Calculated properties

According to r2SCAN meta-GGA, F5K (#2) has an energy separation between the two highest valence bands of 0.00 eV.